Simulation summary

Compound & Symmetry & Case & Functional & Remark & Result \\
\hline
the Al vacancy on Al/Hf-terminated CrB-type HfAl(001) & - & ideal cut & r2SCAN & not checked against measurements; this ideal face wouldn't be stable in equilibrium & effective formation energy E$_{f}$,eff at T = 300 °C, referenced to the stoichiometric bulk 0.88 eV \\
Al$_{3}$Nb & I4/mmm, No. 139 & v$_{Al}$, D022 structure & PBEsol & the same calculation in r2SCAN missed its lab check on diffusion in compounds & effective energy of formation of the defect at 300 °C, stoichiometric crystal 1.98 eV \\
Al$_{2}$Sc & Fd$\bar{3}$m, No. 227 & V_AlV_Sc & r2SCAN & this method missed its lab check on diffusion in compounds & effective energy of formation of the defect at 300 °C, stoichiometric crystal 3.38 eV \\
Al$_{3}$V & I4/mmm, No. 139 & Va$_{V}$, D022 structure & r2SCAN & this method missed its lab check on diffusion in compounds; uses lower magnetic states in which it wasn't relaxed & effective energy of formation of the defect at 300 °C, stoichiometric crystal 1.36 eV \\
Cu$_{2}$Al$_{3}$ & P$\bar{3}$m1, No. 164 & Cu$_{i}$ & RPBE & not checked against measurements & effective energy of formation of the defect at 300 °C, stoichiometric crystal 0.34 eV \\
the Ta adatom on Al/Ta-terminated D022 Al3Ta(112) & - & ideal cut & r2SCAN & not checked against measurements; its lowest form is Ta on Al's site plus Al adatom; uses lower magnetic states in which it wasn't relaxed & effective formation energy E$_{f}$,eff at T = 300 °C, referenced to the stoichiometric bulk 1.86 eV \\
Si vacancy on the Ir/Si-terminated (010) surface of MnP-type IrSi & - & ideal cut & PBEsol & not checked against measurements; the perfect crystal would probably distort at 0 K; this ideal face wouldn't be stable in equilibrium; the crystal distorts easily, so it may depend on the cell; may not be converged with the cell's size & effective formation energy E$_{f}$,eff at T = 300 °C, referenced to the stoichiometric bulk 0.67 eV \\
the Al vacancy on Al-terminated D513 Ni2Al3(10-11) & - & ideal cut, lowest-energy termination & PBEsol & not checked against measurements & effective formation energy E$_{f}$,eff at T = 300 °C, referenced to the stoichiometric bulk 0.48 eV \\
Si adatom on Pd$_{2}$Si(10$\bar{1}$1) (Fe$_{2}$P-type, Pd-terminated) & - & ideal cut, lowest-energy termination & r2SCAN & not checked against measurements; the crystal distorts easily, so it may depend on the cell & effective formation energy E$_{f}$,eff at T = 300 °C, referenced to the stoichiometric bulk 0.78 eV \\
Si vacancy on Mo/Si-terminated A15 Mo3Si(100) & - & ideal cut, lowest-energy termination & r2SCAN & not checked against measurements & effective formation energy E$_{f}$,eff at T = 300 °C, referenced to the stoichiometric bulk 2.97 eV \\
single Si vacancy on TiSi$_{2}$(001) (C49 phase, Si/Ti termination) & - & ideal cut & RPBE & not checked against measurements; this ideal face wouldn't be stable in equilibrium & effective formation energy E$_{f}$,eff at T = 300 °C, referenced to the stoichiometric bulk 0.83 eV \\
Os$_{2}$Al$_{3}$ & I4/mmm, No. 139 & Os$_{i}$ & r2SCAN & not checked against measurements; its lowest form is Os on Al's site plus Al interstitial; uses lower magnetic states in which it wasn't relaxed & effective energy of formation of the defect at 300 °C, stoichiometric crystal 6.70 eV; E$_{b}$ for Os on Al's site and Al interstitial (positive if bound) -0.11 eV \\
Zr4Al3 & P6/mmm & interstitial Zr & RPBE & not checked against measurements; its lowest form is Zr on Al's site plus Al interstitial & effective energy of formation of the defect at 300 °C, stoichiometric crystal 4.56 eV; E$_{b}$ for Zr on Al's site and Al interstitial (positive if bound) 0.81 eV \\
Al8Mo3 & C2/m & Al on Mo's site paired with one Mo vacancy, cell with β = 101° & PBEsol & the same calculation in r2SCAN missed its lab check on diffusion in compounds & effective energy of formation of the defect at 300 °C, stoichiometric crystal 3.22 eV \\
V_Au on the Al–Au-terminated P21/m AuAl(10$\bar{1}$) surface & - & ideal cut, lowest-energy termination, cell with β = 92° & r2SCAN & not checked against measurements; this ideal face wouldn't be stable in equilibrium & effective formation energy E$_{f}$,eff at T = 300 °C, referenced to the stoichiometric bulk 0.42 eV \\
the Si vacancy on Si-terminated B20 RhSi(111) & - & ideal cut, lowest-energy termination & PBEsol & not checked against measurements; this ideal face wouldn't be stable in equilibrium & effective formation energy E$_{f}$,eff at T = 300 °C, referenced to the stoichiometric bulk 0.47 eV \\